Q: What does PBE0-D3(BJ) on r²SCAN+rVV10 geometries give for the reaction Si-Si + NH3 → Si-NH2 + H-Si of one molecule with one Si-Si bond in a-SiOₓ (x = 1.5, Si44O66 model) (at one 2.34 Å bond picked as typical, with the attacked Si bonded to 2 O and 2 Si, and the leaving Si to 4 Si at angles of 96°, 97° and 104° to the bond) (remark: the glass is a bond-switching model)?
A: The calculated E_LUMO − E_HOMO at Γ for the starting cell without the molecule is 5.01 eV, the calculated band gap E_g of the simulation cell (Γ point, pre-reactive complex) is 4.71 eV and the calculated E_g(Γ) of the product cell is 5.11 eV.

Q: What does ωB97M(2)//PBE0-D3(BJ) give for gaseous Ni(C5Me5)2?
A: The broken-symmetry singlet–triplet energy difference, E(BS singlet) − E(triplet) is 20.2 kJ mol⁻¹.

Q: What does HSE06 give for C_i in alpha-quartz silica (overall spin moment 0 μB when the defect charge is +2, 1 μB when it is +1) (remark: the same atoms are lower as another defect; one charge is never the lowest (negative U); other motions may carry the capture; the carrier changes its orbital on the way; one vibration describes it poorly; such barriers missed their lab check, and real ones can be far lower)?
A: The nonradiative electron capture barrier in the Marcus approximation, charge state +2 before capture is 0.23 eV.

Task: estimate the PBEsol on HSE06 geometries result for a Cu_Zn-N_O pair in wurtzite zinc oxide (charge +2, spin 1, about Cs symmetry, nucleus: O with 1 N at 1.36 Å and 2 Zn at 2.11 Å, 1.36 Å from the atom with the most spin).
Answer: isotropic part of the ¹⁷O hyperfine tensor -6.13 MHz, anisotropic ¹⁷O hyperfine coupling constant b (A∥ = a + 2b) -11.6 MHz, e²qQ/h for ¹⁷O -9.65 MHz and net unpaired spin inside the atomic Voronoi polyhedron 0.254 electrons

Q: What does CCSD(T)//PBE0-D3(BJ) give for the gas-phase reaction VI4 → VI3 + I (remark: the program warned about an electronic state)?
A: The DH_298 (bond dissociation enthalpy) is 191.9 kJ mol⁻¹.

Task: estimate the HSE06 on r²SCAN geometries result for an O atom (bonded to 3 In and 1 Zn; to 3 In without the defect; 3.01 Å from the defect) at interstitial H (charge -1; as H on metal; nearest metals Zn at 1.7 Å, In at 1.9 Å, Ga at 3.1 Å, Ga at 3.4 Å and Zn at 3.4 Å) in amorphous InGaZnO4 of low density (5.53 g/cm³) (remark: such values missed their lab check; a learned potential made the glass; usually not the lowest form at this charge; the sign means little, as η is near 1).
Answer: ¹⁷O QCC (C_Q) 1.33 MHz

Q: What does PBE0-D3(BJ)/SMD//B3LYP-D4 give for Si–O bond cleavage in Si(OH)2F-OSiH3 (SiO2 cluster model) by HF with HCl in aqueous solution (1 M pre-complexed etchant, +3 explicit H2O, associative route) (remark: this method missed its lab check; in ωB97M-V/SMD it lies below a neighboring minimum, so is no barrier from that side)?
A: The free energy of the third transition state (Si-O bond breaking) with respect to the isolated reactants at 25 °C is 36.7 kJ mol⁻¹.

Q: What does a collision-limit estimate on r²SCAN-D4//PBE0-D3(BJ) give for the gas-phase reaction [Sc(OMe)3]2 → 2 Sc(OMe)3 (remark: not checked against measurements)?
A: The log₁₀ of the upper-bound high-pressure-limit rate coefficient in s⁻¹ at 200 °C is -6.7, the log₁₀ of the upper-bound high-pressure-limit rate coefficient in s⁻¹ at 300 °C is -1.9 and the log₁₀ of the upper-bound high-pressure-limit rate coefficient in s⁻¹ at 400 °C is 1.5.